pristine (-111) facet of m-HfO2, surface O atom (bonded to 2 Hf, and to Mg of the adsorbate; level with the adsorbate-free surface's top heavy atom) beside intact adsorbed MgCp2, coverage 0.76 per nm² by r²SCAN ΔSCF on r²SCAN+rVV10 geometries (remark: its lab check passed, but had no case like this; partly dissociated, with a bond stretched by over 18%) => core-level O 1s binding energy (from the vacuum level of the adsorbate-free surface, calibrated to one measured line) 534.92 eV, core-level O 1s binding-energy shift (relative to the substrate's own line) -0.56 eV, initial-state part of the O 1s shift (relative to the substrate's own line) -0.81 eV, final-state (screening) part of the O 1s shift (relative to the substrate's own line) 0.25 eV
silanol-terminated SiO2 (α-cristobalite, (101) face) with 4.9 single ≡Si–OH sites per nm², O atom (in C3H9O4Si; bonded to O and C; accepting an H bond from O) of the adsorbed product of the step O-SiMe2(OMe)* + O3 → O-SiMe(OMe)(OOOMe)* (earlier: SiMe2(OMe)2 binds at O-H and loses OMe as MeOH), coverage 0.61 per nm² by HSE06 ΔSCF on r²SCAN+rVV10 geometries (remark: its lab check passed, but had no case like this; the product may have lower forms) => core-level O 1s binding energy (from the vacuum level of the adsorbate-free surface, calibrated to one measured line) 540.02 eV, core-level O 1s binding-energy shift (relative to the substrate's own line) 2.07 eV